{"compound": "MnRuIrGa", "space_group": "R3m", "system": "neutral Mn vacancy, 32-atom cell, from the pure elements", "method": "PBEsol", "E_form [eV]": 1.9}